compound	space group	system	method	electronic density of states near the Fermi level (within about 0.4 eV) [states/eV per atom]
IrPtSi2	P21/m	neutral Pt-on-Ir antisite, 32-atom cell	PW91	0.172